Within PBEsol ΔSCF on r2SCAN+rVV10 geometries, an N atom (bonded to H and 2 C) of gaseous N,N'-diisopropylformamidine (HiPr-fmd) (isolated molecule) is found to have a core-level N 1s binding energy (from the vacuum level, calibrated to one measured line) of 405.07 eV and a core-level N 1s binding-energy shift (relative to N bonded to 3 H in gaseous NH3) of -0.45 eV.

Within PBE0-D3(BJ), the gas-phase reaction Ni(EtCp)2 + HF → Ni(EtCp)F + EtCpH (remark: not checked against measurements) is found to have a reaction enthalpy at 298 K of 58.7 kJ/mol and a reaction entropy at 298 K and 1 bar of 58 J/(mol K).